Compound  Symmetry  System  Method  Remark  Result  expt.
tetragonal SrLi2InGe  I4mm, tetragonal  -  PET-OMAD-S (machine-learned potential)  -  volume 23.5 Å³ per atom  -
triclinic C22H15F2O6P  P1, triclinic  -  rVV10  without LO-TO splitting  top optical phonon 3149 cm⁻¹  -
rhombohedral MgCd2ZnTe4  R3m, rhombohedral  R3m ordered phase, 40% dissimilar pairs  PBEsol  -  volume 32.4 Å³ per atom  -
Ni3Si  Fm-3m  -  r²SCAN  -  energy of formation -0.37 eV per atom  Ni3Si (Pm-3m): formation enthalpy = -35.5 kcal/mol (298 K)
monoclinic MgIn2HfN4  P2/m, monoclinic  -  PET-MAD-S 1.6 (machine-learned potential)  without LO-TO splitting  top optical phonon 660 cm⁻¹  -
orthorhombic AgHgSI  Pmma, orthorhombic  biaxially strained by +2.4% in the (001) plane, cell otherwise fixed  GW (G0W0@r²SCAN)  -  calculated band gap 2.37 eV  -
ScNi3Ga2  P63/mmc  -2% uniaxial strain along [0001]  PBEsol  -  density of states within about 0.4 eV of the Fermi level 0.503 states/eV per atom; energy relative to the unstrained cell 2.682 meV/atom; uniaxial stress, positive in tension -3.461 GPa  -
Ruddlesden-Popper Sr2FeO4  -  parallel magnetic moments  r²SCAN  -  calculated band gap 0.00 eV  -
tetragonal TaPd5Si  P4/mmm, tetragonal  -  PBEsol  -  density of states within about 0.2 eV of the Fermi level 0.726 states/eV per atom; shear modulus (Hill average) 59.94 GPa; Young's modulus (Hill average) 164.2 GPa; elastic constant C11 268.3 GPa; elastic constant C12 201.2 GPa; elastic constant C13 164.2 GPa  -
rhombohedral Ga2B5N6P  R3m, rhombohedral  (0001) in-plane biaxial strain of -1%  optPBE-vdW  -  density of states within about 0.4 eV of the Fermi level 0.044 states/eV per atom  -
MnCoPd2Ni8  P-1  +2.4% biaxial strain in the (001) plane  r²SCAN  doubtful: the run may have ended in a false, metastable or unconverged electronic or spin state  density of states within about 0.4 eV of the Fermi level 0.909 states/eV per atom; spin polarisation near the Fermi level -67.18 %; energy relative to the unstrained cell 15.08 meV/atom; mean in-plane stress, positive in tension 7.633 GPa  -
monoclinic LaYTa2O8  P2, monoclinic  +2.4% shear, axes [010] and [001]  HSE06  -  mean distance to the nearest neighbour 1.987 Å; shortest distance from Y to its first shell of neighbours 2.281 Å; longest distance from Y to its first shell of neighbours 2.737 Å  -